First-principles data

manganese orthoarsenate (Mn3(AsO4)2) (space group P21/c, monoclinic) by derived from the RPA on the spins' coupling (on r2SCAN+U's orbitals) → E_FM − E_AFM for the lowest antiparallel configuration (RPA) 14 meV per magnetic atom
BaV3O8 (space group P21/m, monoclinic) by derived from the RPA on the spins' coupling (on r2SCAN+U's orbitals) (remark: too small to rank the orders) → E_FM − E_AFM for the lowest antiparallel configuration (RPA) 1.2 meV per magnetic atom
MgFeO(BO3) warwickite by derived from the RPA on the spins' coupling (on r2SCAN+U's orbitals) → E_FM − E_AFM for the lowest antiparallel configuration (RPA) 26 meV per magnetic atom
MnC4N4H20Te2 (space group C2/c, monoclinic) by derived from the RPA on the spins' coupling (on r2SCAN+U's orbitals) (remark: too small to rank the orders) → E_FM − E_AFM for the lowest antiparallel configuration (RPA) 1 meV per magnetic atom
Li5Ni2Fe5O12 (space group P2/m, monoclinic) by derived from the RPA on the spins' coupling (on r2SCAN+U's orbitals) → E_FM − E_AFM for the lowest antiparallel configuration (RPA) 31 meV per magnetic atom
Fe9O10 (space group P-1, triclinic) by derived from the RPA on the spins' coupling (on r2SCAN+U's orbitals) → E_FM − E_AFM for the lowest antiparallel configuration (RPA) 39 meV per magnetic atom
Ti2VO5 (space group C2/c, monoclinic) by derived from the RPA on the spins' coupling (on r2SCAN+U's orbitals) → E_FM − E_AFM for the lowest antiparallel configuration (RPA) 15 meV per magnetic atom
CaMnSe2 (space group R-3m, rhombohedral) by derived from the RPA on the spins' coupling (on r2SCAN+U's orbitals) (remark: too small to rank the orders) → E_FM − E_AFM for the lowest antiparallel configuration (RPA) -1.3 meV per magnetic atom